Simulation summary

At the r²SCAN level, K2PdRh2O6 [C2/m] shows a heat of formation of -1.15 eV per atom.
At the r2SCAN+rVV10 level, BiZnBa$_{2}$As [Cmc2$_{1}$] shows a heat of formation of -0.99 eV per atom.
According to r²SCAN, ZnRh$_{2}$Mo [P4/mmm] has a heat of formation of -0.34 eV per atom.
According to r²SCAN, Ni$_{9}$La$_{2}$Si [Cmmm] has a heat of formation of -0.37 eV per atom.
According to r²SCAN, OsRuTb$_{2}$P$_{2}$O$_{2}$ [P$\bar{4}$m2] has a heat of formation of -2.18 eV per atom.
At the r²SCAN level, K2ZnPu3O12 [P-1] shows a heat of formation of -2.31 eV per atom.
At the r²SCAN level, ScYCS [R3m] shows a heat of formation of -1.51 eV per atom.
According to r²SCAN, SnGaBiO$_{5}$ [C2/c] has a heat of formation of -1.71 eV per atom.
At the r²SCAN level, CoGe2 [Pnnm] shows a heat of formation of 0.07 eV per atom.
According to r2SCAN+U, MnAg$_{4}$Cl$_{7}$ [P1] has a heat of formation of -0.85 eV per atom.
At the r²SCAN level, TiO(SO$_{4}$)·H$_{2}$O [P2$_{1}$2$_{1}$2$_{1}$] shows a heat of formation of -1.88 eV per atom.
According to r²SCAN, Ga$_{9}$Au$_{2}$La$_{3}$ [Immm] has a heat of formation of -0.63 eV per atom.